Calculated properties

| Formula | Symmetry | System | Method | Result | measured |
|---|---|---|---|---|---|
| rhombohedral Pt2Ti2GeSi | #160 | uniaxial strain ε = -2.25% along [0001] | r²SCAN | computed E_gap 0.97 eV | - |
| NiB | P63/mmc | - | r²SCAN | crystal density 6.873 g/cc; mean nearest-neighbour (NN) spacing 1.924 Å; unit cell dimension a 3.347 Å; c-axis lattice parameter 3.461 Å; mean Ni-site bond distance (CN = 6) 2.117 Å | NiB (CrB type, Cmcm): density = 7.13 g/cm³ |